According to r2SCAN, BiNaGeO4 (Pnma, #62) has a mean Bader effective charge Q_B of Na of 0.88 e, a mean Bader effective charge Q_B of Bi of 2.01 e, a mean Bader effective charge Q_B of Ge of 2.38 e and a mean Bader effective charge Q_B of O of -1.32 e.